Simulation summary

orthorhombic NiSi [Pnma, no. 62], unsupported (001) film with a thickness of 1.11 nm, made, 16 atomic planes, both surfaces ending in Si 0.59 Å above the adjacent Ni plane as cut, ordered Cl overlayer adsorbed on the upper surface at 5.9 atoms nm⁻², current in the [010] direction at 300 K, from atomic-sphere projections; r²SCAN; ballistic conductance projected onto the Cl adsorbate, normalized to the total: 1.5 %; layer-resolved ballistic conductance fraction (layer 1 from the top, Si plane): 2.7 %; layer-resolved ballistic conductance fraction (layer 2 from the top, Ni plane): 11.9 %; layer-resolved ballistic conductance fraction (layer 3 from the top, Ni plane): 8.1 %; layer-resolved ballistic conductance fraction (layer 4 from the top, Si plane): 2.2 %; layer-resolved ballistic conductance fraction (layer 5 from the top, Si plane): 2.3 %
tetragonal NbP [I4₁md, no. 109], unsupported (112) film with a thickness of 0.66 nm, made, 6-atomic-layer slab with inequivalent surfaces, ordered Cl overlayer adsorbed on the Nb-terminated top at a coverage of 3.4 atoms nm⁻², current in the [1-10] direction at 300 K, from atomic-sphere projections; r²SCAN (remark: magnetic here, unlike the bulk, perhaps spuriously; functionals differ widely on its moments); ballistic conductance projected onto the Cl adsorbate, normalized to the total: 1.0 %; layer-resolved ballistic conductance fraction (layer 1 from the top, Nb plane): 42.1 %; layer-resolved ballistic conductance fraction (layer 2 from the top, P plane): 2.8 %; layer-resolved ballistic conductance fraction (layer 3 from the top, Nb plane): 16.2 %; layer-resolved ballistic conductance fraction (layer 4 from the top, P plane): 0.9 %; layer-resolved ballistic conductance fraction (layer 5 from the top, Nb plane): 34.0 %
tetragonal Al₃Zr [I4/mmm, no. 139], unsupported (110) film with a thickness of 1.27 nm, made, D023 structure, 9 atomic layers, both faces Al-terminated, 300 K, current along [1-10], by projection on atomic spheres; r²SCAN; layer-resolved ballistic conductance fraction (layer 1 from the top, Al plane): 4.9 %; fraction of the ballistic conductance carried by layer 2 from the top (Al/Zr): 19.8 %; layer-resolved ballistic conductance fraction (layer 3 from the top, Al plane): 3.5 %; fraction of the ballistic conductance carried by layer 4 from the top (Al/Zr): 19.9 %; layer-resolved ballistic conductance fraction (layer 5 from the top, Al plane): 3.8 %
orthorhombic TiSi₂ [Cmcm, no. 63], unsupported (110) film with a thickness of 0.8 nm, made, [001] transport at 300 K, 14-atomic-layer slab with two Si-terminated surfaces, each cleaved 0.40 Å above the underlying Si layer, from projections onto atom-centered spheres; r²SCAN; layer-resolved ballistic conductance fraction (layer 7 from the top, Si plane): 1.0 %
cubic TaC [Fm-3m, no. 225], unsupported (111) film with a thickness of 2.97 nm, made, 23 atomic layers thick, Ta-terminated top and bottom, current in the [10-1] direction at 300 K, site-projected within atomic spheres; r²SCAN; layer-resolved ballistic conductance fraction (layer 7 from the top, Ta plane): 7.7 %; layer-resolved ballistic conductance fraction (layer 8 from the top, C plane): 2.1 %; layer-resolved ballistic conductance fraction (layer 9 from the top, Ta plane): 7.7 %; layer-resolved ballistic conductance fraction (layer 10 from the top, C plane): 1.7 %; layer-resolved ballistic conductance fraction (layer 11 from the top, Ta plane): 7.7 %; layer-resolved ballistic conductance fraction (layer 12 from the top, C plane): 2.0 %
Mo [Im-3m], free-standing 2.9 nm thick (110) film, 13 atomic layers, with 7.1 F atoms/nm² adsorbed in an ordered layer on the top face, 300 K, current along [1-1-1], by projection on atomic spheres; r²SCAN; G_layer/G_total (ballistic, layer 12 from the top): 6.6 %; G_layer/G_total (ballistic, layer 13 from the top): 12.9 %
cubic Ag [Fm-3m, no. 225], unsupported (111) film with a thickness of 0.71 nm, made, 3 atomic layers thick, top surface covered by an ordered hydrogen overlayer at 6.9 atoms nm⁻², T = 300 K, current ∥ [10-1], from atomic-sphere projections; r²SCAN (remark: the adsorbed layer is unstable against desorbing as molecules); ballistic conductance projected onto the H adsorbate, normalized to the total: 2.7 %; G_layer/G_total (ballistic, layer 1 from the top): 30.2 %; G_layer/G_total (ballistic, layer 2 from the top): 32.8 %; G_layer/G_total (ballistic, layer 3 from the top): 34.4 %
W2N [I41/amd], free-standing 0.38 nm thick (101) film, 6 atomic layers, both faces W-terminated and cut 0.94 Å above the next N/W layer, 300 K, current along [010], by projection on atomic spheres; r²SCAN; layer-resolved ballistic conductance fraction (layer 1 from the top, W plane): 24.9 %; layer-resolved ballistic conductance fraction (layer 2 from the top, W plane): 20.4 %; layer-resolved ballistic conductance fraction (layer 3 from the top, N plane): 4.6 %